Relaxed structures from a DFT study of Sn on Si's site near the interface of Si4O5N2 on Si(001)

They can include metastable forms and reference structures, such as a clean host or a free molecule. Learned potentials proposed many of the starting structures, and made any amorphous part.

A periodic cell (H12N44O108Si307Sn), relaxed in HSE06:
472
Lattice="11.5491 11.5491 0 -11.5491 11.5491 0 -0.5436 -0.5228 28.8671" pbc="T T T"
O -0.654 7.387 0.203
O -0.633 18.819 0.162
O -11.147 11.3 0.349
O 0.395 11.375 0.343
O -8.245 11.287 0.362
O 3.3 11.328 0.358
Si 2.136 3.188 0.498
Si -2.149 3.816 0.536
Si -1.247 11.433 0.519
Si 10.315 11.411 0.502
O 5.031 6.029 0.609
Si -6.603 11.239 0.639
Si 4.943 11.25 0.631
Si -2.252 15.378 0.568
O 5.16 17.583 0.622
Si -6.967 7.542 0.682
Si 4.541 7.568 0.68
Si 2.241 15.13 0.662
Si -6.421 14.811 0.809
Si 5.246 14.861 0.829
O 1.555 4.632 1.026
Si -2.098 7.495 1.03
Si -2.074 18.991 0.998
Si 2.283 19.123 1.043
Si 2.258 7.741 1.087
Si -9.698 11.289 1.163
Si 1.847 11.405 1.154
O 5.569 8.071 1.84
Si -1.98 13.346 1.833
Si 9.606 13.333 1.827
O -5.985 8.075 1.867
Si -2.007 9.613 2.002
Si 9.554 9.575 1.963
Si -6.157 16.771 2.028
Si 1.806 17.071 2.042
Si -6.054 13.007 2.139
Si 5.506 13.017 2.126
Si 5.477 16.799 2.065
Si -2.149 5.528 2.203
Si 1.704 5.774 2.2
Si 1.861 13.422 2.249
Si -2.181 17.061 2.224
Si -6.012 9.665 2.311
Si 5.539 9.659 2.295
Si -9.661 13.285 2.306
Si 1.821 20.931 2.419
Si 1.812 9.529 2.464
Si -3.962 13.274 3.272
Si 7.601 13.274 3.261
Si -0.164 1.867 3.433
Si -4.138 5.596 3.415
Si 7.62 9.646 3.394
Si -3.939 9.667 3.421
Si -0.182 13.43 3.422
Si -4.193 17.143 3.393
Si -0.152 17.11 3.429
Si -0.215 5.642 3.539
Si 3.652 17.112 3.527
Si -0.217 21.007 3.528
Si 3.627 5.57 3.554
Si -0.228 9.491 3.56
Si 3.724 13.283 3.635
Si -7.806 13.253 3.674
Si -7.854 9.563 3.765
Si 3.711 9.582 3.773
Si -4.04 7.611 4.713
Si 7.489 7.597 4.697
Si -4.059 15.205 4.735
Si 7.509 15.197 4.74
Si -3.969 11.498 4.841
Si -0.188 11.482 4.81
Si 7.595 11.484 4.817
Si 11.365 11.454 4.798
Si -0.2 19.048 4.818
Si -0.17 3.719 4.88
Si 3.695 7.528 4.905
Si -0.231 7.564 4.897
Si -7.852 15.23 4.94
Si 3.709 15.237 4.929
Si -0.171 15.266 4.872
Si 3.703 19.061 4.894
Si -7.891 11.436 5.089
Si 3.663 11.467 5.071
Si -2.151 19.076 6.134
Si -2.133 3.7 6.178
Si 1.733 7.55 6.216
Si -5.901 7.551 6.193
Si -2.171 7.563 6.193
Si 5.645 7.563 6.197
Si 5.677 11.44 6.233
Si 9.48 11.445 6.201
Si -2.075 11.465 6.212
Si -5.903 15.225 6.227
Si 1.75 15.237 6.242
Si 5.655 15.225 6.223
Si -2.141 15.259 6.165
Si 1.732 19.085 6.192
Si 1.746 3.688 6.256
Si -9.879 11.438 6.265
Si -5.881 11.424 6.252
Si 1.678 11.449 6.261
Si -2.117 9.508 7.543
Si 1.714 9.494 7.55
Si 9.442 9.476 7.508
Si -2.132 17.182 7.545
Si 1.709 21.025 7.54
Si 1.721 1.783 7.624
Si -5.893 5.627 7.561
Si -2.13 5.632 7.556
Si 1.746 5.635 7.592
Si -5.921 9.476 7.566
Si 5.625 9.491 7.557
Si -5.923 13.322 7.608
Si 1.727 13.339 7.622
Si 5.636 13.325 7.604
Si 9.453 13.342 7.582
Si -2.101 13.36 7.584
Si -5.9 17.18 7.56
Si 1.748 17.181 7.582
Si -0.194 5.637 8.934
Si 3.701 5.639 8.922
Si -7.897 9.497 8.871
Si -4.014 9.502 8.937
Si -0.19 9.498 8.912
Si 3.656 9.507 8.875
Si 7.543 9.494 8.914
Si -7.871 13.307 8.928
Si 3.684 13.309 8.924
Si -0.194 17.184 8.925
Si 3.702 17.185 8.916
Si -0.193 21.036 8.901
Si -0.187 1.782 8.966
Si -4.013 5.632 8.961
Si -4.015 13.317 8.957
Si -0.185 13.337 8.963
Si 7.54 13.313 8.956
Si -4.015 17.184 8.953
Si -0.176 -0.162 10.312
Si -4.024 3.686 10.284
Si -0.173 3.7 10.298
Si -7.885 7.599 10.252
Si -4.013 7.585 10.289
Si -0.172 7.596 10.274
Si 3.662 7.605 10.254
Si 7.532 7.587 10.28
Si -7.888 11.383 10.285
Si -4.029 11.401 10.336
Si -0.175 11.398 10.318
Si 3.664 11.389 10.288
Si 7.527 11.392 10.325
Si -7.864 15.231 10.264
Si -4.027 15.24 10.282
Si 3.688 15.232 10.262
Si -0.172 15.253 10.296
Si -0.173 19.139 10.269
Si -2.108 3.65 11.619
Si 1.773 3.663 11.636
Si -2.082 7.612 11.63
Si -5.965 7.665 11.608
Si 5.583 7.667 11.605
Si -5.951 15.239 11.629
Si -2.109 15.199 11.615
Si 1.774 15.213 11.633
Si 5.599 15.238 11.629
Si 1.749 19.11 11.645
Si -2.086 19.16 11.623
Si 1.748 7.565 11.651
Si -9.785 11.379 11.682
Si -5.987 11.395 11.669
Si -2.092 11.4 11.687
Si 1.765 11.384 11.686
Si 5.568 11.394 11.664
Si 9.458 11.396 11.683
Si -2.062 5.62 12.838
Si -6.009 5.7 12.841
Si 5.537 5.701 12.838
Si -2.064 17.169 12.835
Si 1.758 5.593 12.959
Si -5.986 13.315 13.017
Si 5.566 13.314 13.014
Si 1.759 17.143 12.956
Si -2.103 1.765 13.051
Si 1.748 1.758 13.053
Si -9.743 9.46 13.069
Si -5.931 9.525 13.111
Si -2.099 9.498 13.075
Si 1.801 9.465 13.076
Si 5.615 9.526 13.107
Si 9.448 9.494 13.069
Si -2.104 13.318 13.053
Si 1.748 13.31 13.055
Si -4.03 5.781 14.029
Si -4.033 17.329 14.025
Si -0.21 5.442 14.244
Si -0.209 16.992 14.239
Si 3.698 5.676 14.299
Si 3.698 17.227 14.299
Si -0.182 1.71 14.432
Si -0.152 9.421 14.396
Si -4.067 13.278 14.375
Si -0.182 13.262 14.433
Si 7.483 13.281 14.373
Si -7.876 13.364 14.43
Si 3.674 13.365 14.429
Si -0.148 20.962 14.382
Si -7.837 9.457 14.52
Si 3.711 9.458 14.519
Si -3.991 9.624 14.513
Si 7.554 9.625 14.507
Si -4.217 3.869 15.274
Si -4.221 15.416 15.27
Si -0.124 7.364 15.526
Si -0.122 18.912 15.522
Si -4.013 7.542 15.582
Si 7.531 7.543 15.575
Si 3.606 3.812 15.733
Si 3.605 15.362 15.732
Si -0.268 3.615 15.824
Si -11.734 11.304 15.785
Si -0.19 11.318 15.801
Si -7.82 11.448 15.804
Si 3.727 11.449 15.804
Si -0.266 15.169 15.82
Si -7.805 7.47 15.865
Si 3.74 7.469 15.863
Si -3.93 11.536 16.048
Si 7.612 11.537 16.041
Si -2.485 3.861 16.743
Si -2.484 15.413 16.732
Si -2.061 7.072 16.774
Si -5.929 15.994 16.781
Si 5.617 15.998 16.776
Si -2.065 18.626 16.763
Si -5.758 6.796 16.944
Si 5.785 6.794 16.937
Si 1.692 6.874 16.915
Si 1.694 18.424 16.914
Si 1.698 4.374 17.048
Si -9.809 11.736 17.003
Si 1.741 11.741 17.008
H -9.832 13.235 16.99
H 1.724 13.241 17
Si 1.698 15.924 17.049
Si -5.976 11.505 17.298
Si 5.566 11.509 17.3
N -2.252 5.422 17.421
Si 9.672 11.494 17.439
N -2.258 16.976 17.407
Si -1.875 11.508 17.47
O -3.253 14.302 17.744
O -3.263 2.749 17.75
O 1.386 7.825 18.224
O -6.188 10.113 18.201
O 5.352 10.118 18.201
O 1.39 19.379 18.221
O -5.508 15.494 18.322
O 6.029 15.497 18.318
N -1.788 7.632 18.408
O -2.084 10.227 18.443
O 9.447 10.227 18.427
N -5.906 12.896 18.4
N 5.627 12.896 18.406
N -1.795 19.184 18.398
O -1.294 1.096 18.48
O 1.977 3.716 18.531
O -5.244 6.964 18.499
O 6.294 6.971 18.491
O -1.316 12.659 18.53
O 1.971 15.262 18.533
Si -4.649 14.14 18.579
Si 6.884 14.142 18.577
Si -1.855 17.563 18.942
Si -1.846 6.011 18.956
Si -9.706 11.499 19.338
Si 1.836 11.498 19.343
Si -2.165 8.938 19.414
Si -2.176 20.49 19.402
O -0.417 5.461 19.479
Si -7.122 9.943 19.544
Si 4.42 9.945 19.544
O -0.426 17.007 19.46
O -8.131 8.67 19.561
O 3.415 8.67 19.555
N -7.991 11.447 19.587
N 3.549 11.447 19.597
Si 1.811 8.369 19.678
Si 1.812 19.922 19.677
Si -7.013 12.872 19.762
Si 4.524 12.872 19.773
N 1.042 1.491 19.918
Si -4.402 7.06 19.886
N 1.039 13.039 19.932
Si -4.413 18.613 19.876
Si -0.683 1.315 19.986
Si 1.919 3.042 20.009
N -3.748 8.666 20.015
N 7.792 8.667 20.009
N -10.36 9.991 20.03
N 1.187 9.988 20.031
Si -0.684 12.865 20.03
Si 1.913 14.593 20.012
N -3.053 5.932 20.138
O -4.137 13.845 20.075
O 7.379 13.854 20.077
N -3.065 17.482 20.122
N -8.07 14.069 20.543
N 3.472 14.075 20.554
O 1.364 7.107 20.68
O -1.171 9.029 20.745
O 1.352 18.656 20.672
O -1.179 20.585 20.728
O -1.446 2.491 20.801
Si 0.453 5.708 20.832
O -6.138 9.709 20.803
O 5.402 9.706 20.803
O -3.99 11.237 20.823
O 7.543 11.24 20.815
Si 0.439 17.259 20.813
H -5.404 6.836 20.93
H 6.135 6.837 20.922
O -0.934 11.536 20.9
O 10.617 11.545 20.874
O -1.402 14.032 20.904
O 1.325 4.295 20.956
O 1.318 15.85 20.955
Si -4.537 9.736 21.073
Si 7.003 9.737 21.07
Si -0.092 10.19 21.166
Si -4.504 12.73 21.214
Si 7.023 12.73 21.21
Si -0.1 21.744 21.155
N -6.183 12.708 21.304
N 5.347 12.702 21.318
Si -2.517 5.649 21.745
Si -2.538 17.198 21.728
Si -7.671 13.149 22.038
N -0.802 17.422 22.031
N -0.784 5.886 22.053
H -8.652 12.062 22.05
H 2.878 12.084 22.076
Si 3.869 13.163 22.056
Si -2.303 2.645 22.194
O -2.882 4.148 22.215
O -2.92 15.704 22.205
Si -2.304 14.219 22.262
O -3.57 13.213 22.44
O 7.956 13.226 22.422
O -3.452 6.685 22.57
O -4.242 9.255 22.604
O 7.294 9.252 22.6
O -11.015 10.352 22.647
O -3.467 18.234 22.558
O 0.559 10.371 22.651
Si -4.317 7.807 23.328
Si 7.21 7.802 23.32
O -1.343 2.3 23.421
O -5.902 7.418 23.384
O 5.625 7.414 23.376
O -7.574 13.563 23.607
O 3.967 13.59 23.628
O -1.404 14.002 23.577
H 1.264 16.282 23.729
Si -0.6 17.695 23.726
Si -0.583 6.16 23.752
H 1.088 4.576 23.886
O -0.735 7.739 24.129
Si -10.543 10.866 24.141
Si 1.015 10.902 24.143
O -0.76 19.273 24.09
O -8.31 8.069 24.347
O 3.224 8.085 24.344
O -9.034 11.464 24.324
N 0.845 16.987 24.319
H -4.425 4.373 24.387
N 0.841 5.436 24.358
O 2.513 11.51 24.358
H -4.492 15.917 24.361
O -1.918 5.546 24.46
O -1.921 17.072 24.451
O 0.044 0.501 24.63
O 0.043 12.105 24.59
Si -6.829 7.507 24.705
Si 4.698 7.503 24.699
Si -1.086 1.628 24.868
N -3.715 7.758 24.935
Si -7.967 12.569 24.872
Si 3.6 12.595 24.904
Si -1.062 13.218 24.943
N -3.736 19.286 24.923
N 0.886 9.506 25.115
N 0.887 21.006 25.106
N -4.41 4.962 25.206
N -4.45 16.495 25.187
Si -3.148 6.108 25.343
Si -3.176 17.63 25.317
O -6.921 6.027 25.397
O 4.6 6.026 25.395
Si -0.638 8.795 25.359
O -1.768 9.945 25.421
O -6.651 11.799 25.422
O 4.919 11.809 25.417
Si -0.634 20.284 25.355
Si -9.349 8.479 25.543
Si 2.187 8.498 25.541
O 9.783 9.873 25.466
O 9.184 12.422 25.539
O -2.334 12.485 25.626
O -0.668 2.833 25.808
N -6.171 8.62 25.839
N 5.367 8.613 25.833
Si 1.304 5.541 26.024
Si -4.492 8.845 26.045
Si 7.047 8.818 26.045
N 7.268 10.536 26.05
N -4.281 10.566 26.043
O -8.526 13.515 26.047
O -0.51 14.309 25.988
Si 1.35 17.078 25.968
O 3.074 13.516 26.125
Si -5.788 5.154 26.189
O 1.781 7.083 26.208
Si 8.902 10.999 26.243
Si -5.823 16.691 26.187
O 1.816 18.604 26.215
Si -2.65 11.03 26.258
O 2.437 4.46 26.44
O 2.494 16.016 26.401
O -8.596 9.353 26.662
O 2.948 9.373 26.656
Si -5.638 11.468 26.661
Si 5.923 11.455 26.659
O -0.64 19.443 26.731
O -0.681 8.031 26.776
N -6.471 15.223 26.807
N 5.135 15.227 26.805
N -2.676 17.706 26.939
N -2.651 6.185 26.975
Si -8.166 14.81 26.976
Si 3.438 14.843 27.014
N 0.004 16.785 27.011
N 0.002 5.364 27.112
Si -7.103 9.097 27.188
Si 4.438 9.097 27.179
O -5.099 12.85 27.311
O 6.471 12.834 27.313
O -5.232 6.033 27.448
Si -0.386 15.146 27.358
O -5.252 17.558 27.45
Si -1.085 18.045 27.425
Si -1.068 6.62 27.467
Sn -0.784 3.539 27.622
O -4.093 8.397 27.56
O 7.444 8.364 27.558
O 9.249 11.041 27.836
N -6.464 10.537 27.892
N 5.083 10.534 27.887
O -2.315 11.011 27.851
Si -5.5 14.301 27.946
Si 6.14 14.311 27.92
Si -3.917 18.333 27.948
Si -3.913 6.821 27.964
O 0.582 2.235 28.199
O 4.355 7.893 28.235
O 0.743 14.402 28.23
O -7.17 7.899 28.253
O -1.672 15.097 28.303
O -3.974 3.399 28.365
O -4.142 14.968 28.515
H 1.173 7.405 28.6
H 1.218 18.847 28.557
N -8.401 14.391 28.658
N 3.236 14.546 28.731

A periodic cell (H12N44O108Si307Sn, charge -1, net moment 1 μB), relaxed in HSE06:
472
Lattice="11.5491 11.5491 0 -11.5491 11.5491 0 -0.5436 -0.5228 28.8671" pbc="T T T"
O -0.932 4.455 0.163
O -0.63 7.392 0.206
O -0.629 18.822 0.175
O 0.386 11.367 0.343
O -8.259 11.321 0.361
O 3.305 11.33 0.35
O -11.171 11.351 0.367
Si -1.257 11.421 0.528
Si 10.291 11.451 0.55
Si 2.107 3.495 0.607
O 5.157 6.048 0.607
Si -6.618 11.259 0.641
Si 4.949 11.265 0.635
Si -2.259 15.374 0.573
O 5.16 17.588 0.647
Si -6.971 7.546 0.696
Si 4.563 7.551 0.67
Si 2.235 15.11 0.674
Si -2.276 3.895 0.8
Si -6.422 14.855 0.817
Si 5.24 14.866 0.857
Si -2.073 7.454 1.034
Si 2.257 7.569 1.031
Si -2.073 19.003 1.006
Si 1.846 11.351 1.143
Si 2.279 19.137 1.059
Si -9.712 11.365 1.164
Si -1.994 13.339 1.837
O -5.997 8.088 1.882
O 5.544 8.09 1.855
Si 9.543 13.337 1.902
Si 1.731 5.49 1.991
Si -2.011 9.584 1.993
Si 9.549 9.585 1.979
Si -6.114 16.793 2.046
Si -6.087 13.031 2.135
Si 5.465 16.809 2.097
Si 1.797 17.071 2.051
Si 5.491 13.02 2.152
Si 1.849 13.379 2.25
Si -2.186 17.065 2.224
Si -6.025 9.68 2.316
Si 5.526 9.676 2.305
Si -9.706 13.382 2.279
Si -2.265 5.591 2.379
Si 1.809 9.414 2.387
Si 1.811 20.976 2.408
Si -3.985 13.281 3.268
Si 7.57 13.263 3.317
Si -3.947 9.671 3.42
Si 7.609 9.654 3.405
Si -0.192 13.414 3.422
Si -0.161 17.107 3.432
Si -4.178 17.153 3.418
Si -0.192 1.856 3.457
Si -0.173 5.575 3.453
Si 3.591 5.56 3.486
Si -4.23 5.667 3.541
Si -0.215 9.458 3.532
Si 3.633 17.115 3.543
Si -0.218 21.009 3.536
Si 3.703 13.277 3.648
Si -7.852 13.27 3.662
Si -7.869 9.572 3.766
Si 3.676 9.566 3.75
Si 7.486 7.608 4.71
Si -4.063 15.205 4.741
Si -0.201 7.505 4.837
Si -4.092 7.662 4.784
Si 11.359 11.448 4.812
Si -3.981 11.504 4.835
Si -0.188 11.453 4.792
Si 7.481 15.207 4.774
Si -0.204 19.046 4.82
Si -0.179 3.715 4.882
Si 3.689 3.699 4.918
Si 3.679 7.505 4.871
Si 7.567 11.475 4.852
Si 3.695 15.234 4.939
Si -0.178 15.255 4.869
Si 3.688 19.072 4.902
Si -7.91 11.45 5.081
Si 3.636 11.447 5.063
Si -2.154 19.08 6.14
Si -2.141 3.705 6.183
Si 1.741 3.689 6.247
Si -2.15 7.545 6.16
Si 1.729 7.542 6.2
Si -5.941 7.583 6.241
Si 5.623 7.552 6.182
Si -5.898 11.43 6.245
Si 5.644 11.418 6.242
Si 9.47 11.44 6.211
Si -2.078 11.451 6.196
Si -5.918 15.23 6.218
Si 1.738 15.233 6.248
Si 5.633 15.221 6.246
Si -2.144 15.25 6.166
Si 1.721 19.086 6.199
Si -9.887 11.435 6.274
Si 1.662 11.439 6.262
Si -2.11 9.49 7.522
Si 1.706 9.481 7.544
Si 9.437 9.474 7.518
Si -2.136 17.179 7.543
Si 1.701 21.025 7.55
Si 1.717 1.786 7.622
Si -5.911 5.631 7.574
Si -2.136 5.635 7.555
Si 1.741 5.633 7.586
Si -5.949 9.502 7.593
Si 5.605 9.472 7.56
Si -5.934 13.327 7.6
Si -2.101 13.345 7.576
Si 1.717 13.331 7.621
Si 5.615 13.31 7.611
Si 9.447 13.342 7.583
Si -5.909 17.179 7.556
Si 1.739 17.179 7.586
Si -0.198 5.636 8.931
Si 3.693 5.636 8.92
Si -7.918 9.506 8.894
Si -4.013 9.495 8.922
Si -0.195 9.492 8.908
Si 3.642 9.496 8.879
Si 7.53 9.485 8.911
Si -7.878 13.306 8.927
Si -4.021 13.31 8.943
Si 3.67 13.299 8.931
Si -4.021 17.181 8.947
Si -0.202 17.182 8.927
Si 3.689 17.183 8.927
Si -0.2 21.035 8.91
Si -0.192 1.782 8.965
Si -4.02 5.633 8.959
Si -0.193 13.33 8.962
Si 7.53 13.305 8.951
Si -0.181 -0.16 10.314
Si -4.029 3.681 10.276
Si -0.177 3.7 10.296
Si -7.894 7.598 10.261
Si -4.019 7.585 10.286
Si -0.177 7.592 10.273
Si 3.654 7.597 10.258
Si 7.527 7.58 10.28
Si -7.9 11.39 10.296
Si -4.029 11.394 10.324
Si -0.178 11.391 10.316
Si 3.656 11.379 10.29
Si 7.52 11.384 10.321
Si -7.869 15.23 10.262
Si -4.03 15.233 10.27
Si -0.177 15.247 10.293
Si 3.68 15.225 10.264
Si -0.179 19.136 10.273
Si -2.114 3.647 11.614
Si 1.768 3.661 11.635
Si -2.087 7.61 11.629
Si -5.968 7.662 11.607
Si 5.579 7.661 11.606
Si -5.952 15.234 11.619
Si -2.116 15.192 11.608
Si 1.768 15.205 11.632
Si 5.598 15.23 11.623
Si -2.091 19.155 11.624
Si 1.742 7.56 11.654
Si -9.795 11.383 11.691
Si -5.987 11.39 11.661
Si -2.096 11.395 11.683
Si 1.76 11.376 11.687
Si 5.564 11.386 11.663
Si 9.451 11.393 11.681
Si 1.741 19.108 11.653
Si -2.065 5.616 12.836
Si -6.006 5.691 12.832
Si 5.535 5.693 12.834
Si -2.07 17.16 12.828
Si -2.108 1.763 13.048
Si 1.754 5.589 12.96
Si -5.983 13.312 13.006
Si -2.106 13.312 13.048
Si 5.567 13.306 13.011
Si 1.756 17.134 12.954
Si 1.742 1.76 13.058
Si -9.75 9.46 13.074
Si -5.932 9.523 13.107
Si -2.103 9.495 13.074
Si 1.799 9.46 13.079
Si 5.614 9.52 13.109
Si 9.445 9.492 13.07
Si 1.747 13.302 13.053
Si -4.032 5.776 14.027
Si -4.036 17.32 14.021
Si -0.213 5.439 14.244
Si -0.216 16.978 14.229
Si 3.697 5.671 14.297
Si 3.702 17.213 14.287
Si -0.19 1.711 14.432
Si -0.155 9.416 14.397
Si -4.068 13.273 14.37
Si -0.184 13.252 14.427
Si 7.482 13.275 14.374
Si -7.871 13.364 14.42
Si 3.676 13.354 14.423
Si -0.154 20.961 14.389
Si -7.837 9.454 14.513
Si 3.711 9.452 14.521
Si -3.994 9.624 14.512
Si 7.554 9.62 14.509
Si -4.215 3.864 15.273
Si -4.223 15.409 15.268
Si -0.122 7.359 15.526
Si -0.125 18.898 15.508
Si -4.013 7.541 15.578
Si -4.017 19.083 15.571
Si 3.607 3.807 15.731
Si 3.612 15.35 15.724
Si -0.269 3.615 15.826
Si -7.797 7.458 15.845
Si -11.737 11.31 15.79
Si -0.188 11.313 15.801
Si -7.807 11.45 15.791
Si 3.73 11.444 15.804
Si -0.269 15.155 15.813
Si 3.743 7.463 15.862
Si -3.929 11.538 16.048
Si 7.616 11.533 16.046
Si -2.484 3.863 16.745
Si -2.487 15.394 16.73
Si -2.061 7.075 16.77
Si -5.929 15.989 16.779
Si 5.621 15.994 16.774
Si -2.063 18.602 16.752
Si -5.757 6.793 16.939
Si 5.789 6.789 16.938
Si 1.695 6.87 16.916
H -9.824 13.264 16.943
Si 1.704 18.389 16.872
Si 1.744 11.737 17.008
Si -9.797 11.765 16.973
H 1.725 13.237 16.999
Si 1.703 15.9 17.033
Si 1.701 4.367 17.05
Si -5.973 11.51 17.299
Si 5.57 11.506 17.3
N -2.256 5.426 17.418
N -2.258 16.955 17.404
Si -1.871 11.513 17.47
Si 9.675 11.489 17.457
O -3.261 14.289 17.745
O -3.254 2.747 17.755
O 1.396 7.829 18.221
O -6.181 10.112 18.191
O 5.355 10.114 18.2
O 1.415 19.331 18.184
O -5.51 15.492 18.321
O 6.034 15.493 18.316
N -1.785 7.639 18.402
O -2.079 10.234 18.444
O 9.448 10.2 18.411
N -5.909 12.892 18.412
N 5.634 12.893 18.407
N -1.792 19.162 18.381
O -1.31 1.056 18.543
O 1.985 3.706 18.532
O -5.247 6.972 18.493
O 6.298 6.964 18.492
O -1.31 12.665 18.529
O 1.977 15.257 18.527
Si -4.655 14.137 18.585
Si 6.89 14.141 18.58
Si -1.853 17.546 18.937
Si -1.848 6.017 18.952
Si -9.696 11.498 19.294
Si 1.842 11.496 19.344
Si -2.162 8.943 19.413
Si -2.165 20.465 19.387
O -0.421 5.461 19.472
O -8.108 8.652 19.534
Si -7.114 9.938 19.532
Si 4.428 9.943 19.547
O -0.425 16.994 19.46
O 3.422 8.668 19.563
N -7.987 11.438 19.583
N 3.554 11.444 19.598
Si 1.835 19.901 19.624
Si 1.817 8.367 19.679
Si -7.016 12.865 19.778
Si 4.529 12.869 19.774
N 1.047 1.476 19.912
Si -4.404 7.071 19.881
N -10.358 9.968 19.905
N 1.045 13.039 19.932
Si -4.406 18.608 19.878
Si -0.67 1.269 20.04
Si 1.914 3.032 20.011
N -3.747 8.676 20.01
N 7.804 8.661 20.003
N 1.192 9.986 20.032
Si -0.679 12.868 20.031
Si 1.922 14.592 20.01
N -3.058 5.945 20.13
O -4.146 13.854 20.084
O 7.382 13.86 20.081
N -3.058 17.478 20.122
N -8.077 14.058 20.557
N 3.48 14.075 20.553
O 1.365 18.654 20.641
O 1.365 7.101 20.673
O -1.167 9.031 20.744
O -1.148 20.539 20.692
Si 0.446 5.707 20.828
O -6.136 9.711 20.796
O 5.421 9.707 20.799
O -3.992 11.246 20.826
O 7.557 11.247 20.795
Si 0.449 17.261 20.806
O -1.436 2.436 20.86
O 1.313 4.287 20.95
H -5.409 6.849 20.923
H 6.143 6.834 20.924
O -0.931 11.535 20.895
O 10.699 11.493 20.947
O -1.398 14.031 20.907
O 1.33 15.853 20.949
Si -4.536 9.743 21.073
Si 7.024 9.742 21.059
Si -0.03 21.663 21.104
Si -0.086 10.192 21.168
Si -4.507 12.737 21.224
Si 7.028 12.73 21.209
N -6.186 12.71 21.322
N 5.352 12.696 21.317
Si -2.524 5.661 21.738
Si -2.522 17.208 21.73
N -0.793 5.9 22.041
N -0.784 17.432 22.033
H -8.641 12.038 22.058
H 2.884 12.088 22.078
Si -7.678 13.142 22.06
Si 3.877 13.163 22.06
Si -2.324 2.658 22.225
O -2.908 4.157 22.175
O -2.907 15.714 22.205
Si -2.299 14.225 22.267
O -3.569 13.223 22.444
O 7.945 13.221 22.434
O -10.784 10.095 22.521
O -3.455 6.7 22.56
O -4.247 9.262 22.603
O 7.331 9.273 22.59
O 0.569 10.385 22.649
O -3.446 18.252 22.552
Si -4.319 7.815 23.332
Si 7.242 7.827 23.319
O -5.902 7.421 23.389
O 5.656 7.453 23.37
O -1.418 2.423 23.508
O -7.606 13.561 23.629
O 3.98 13.594 23.629
O -1.404 14.008 23.583
Si -0.574 6.174 23.742
H 1.316 16.35 23.721
Si -0.593 17.706 23.734
H 1.119 4.602 23.832
Si -10.5 10.745 24.011
O -0.132 0.256 24.14
Si 1.022 10.916 24.144
O -0.782 19.282 24.101
O -0.727 7.745 24.15
N 0.878 5.469 24.296
O 3.27 8.153 24.324
N 0.849 17 24.336
H -4.4 4.356 24.414
O -1.911 5.545 24.438
O -8.3 8.054 24.36
O -9.088 11.494 24.354
O 2.522 11.526 24.361
H -4.474 15.932 24.368
O -1.915 17.074 24.45
O 0.047 12.117 24.587
Si -6.817 7.499 24.72
Si 4.733 7.55 24.697
Si -0.912 1.523 24.753
N -3.713 7.765 24.933
Si -7.992 12.574 24.909
Si 3.617 12.603 24.912
Si -1.063 13.221 24.949
N -3.707 19.312 24.921
N 0.9 9.523 25.114
N 0.906 20.977 25.092
N -4.395 4.969 25.215
N -4.44 16.52 25.187
Si -3.13 6.116 25.343
Si -3.162 17.649 25.32
O -6.903 6.021 25.411
O 4.624 6.072 25.386
Si -0.617 8.795 25.39
O -1.755 9.942 25.446
O -6.672 11.77 25.411
O 4.94 11.821 25.421
Si -0.621 20.282 25.375
Si 2.225 8.539 25.525
O 9.803 9.866 25.543
O 0.059 2.439 25.604
Si -9.335 8.459 25.561
O -2.334 12.48 25.624
O 9.377 12.451 25.608
N 5.407 8.651 25.839
N -6.166 8.617 25.852
Si 1.348 5.581 25.965
Si 7.091 8.865 26.041
N -4.284 10.569 26.045
N 7.312 10.59 26.043
O -0.518 14.309 25.999
Si 1.361 17.072 25.988
Si -4.486 8.845 26.055
O -8.47 13.51 26.127
O 3.098 13.521 26.136
Si -5.765 5.155 26.21
O 1.843 7.113 26.165
Si -5.815 16.722 26.187
O 1.851 18.586 26.247
Si -2.652 11.028 26.268
Si 8.954 11.043 26.282
O 2.484 4.498 26.375
O 2.504 16.005 26.409
O 2.983 9.408 26.646
O -8.591 9.349 26.672
Si -5.651 11.469 26.654
Si 5.951 11.483 26.667
O -0.592 19.43 26.743
O -0.638 8.039 26.806
N 5.153 15.237 26.842
N -6.465 15.261 26.814
N -2.658 17.727 26.939
N 0.03 5.379 26.998
N -2.624 6.22 26.958
Si 3.457 14.845 27.035
Si -8.171 14.859 27.006
N 0.014 16.778 27.026
Sn -0.775 3.464 27.171
Si -7.097 9.095 27.2
Si 4.467 9.121 27.185
O -5.126 12.863 27.289
O 6.486 12.861 27.324
Si -0.385 15.141 27.371
O -5.233 17.608 27.431
Si -1.068 18.045 27.44
O -5.207 6.039 27.462
Si -1.032 6.597 27.468
O -4.084 8.402 27.569
O 7.487 8.403 27.552
N -6.468 10.541 27.898
N 5.11 10.558 27.896
O -2.327 11.024 27.861
O 9.217 11.071 27.888
Si -5.51 14.314 27.938
Si -3.899 18.369 27.943
Si -3.878 6.822 27.966
Si 6.158 14.323 27.972
O 4.363 7.922 28.247
O 0.74 14.387 28.238
O 0.618 2.553 28.269
O -7.169 7.895 28.262
O -1.669 15.105 28.319
O -3.978 3.384 28.479
H 1.235 7.326 28.534
O -4.139 14.958 28.508
H 1.221 18.843 28.567
N 3.233 14.546 28.75
N -8.413 14.565 28.718
